Calculated properties

Calculations on orthorhombic Mg₅CaGe₂O₂ in Imm2 with r²SCAN yield an average distance from Mg to its 2 nearest neighbors of 2.133 angstrom.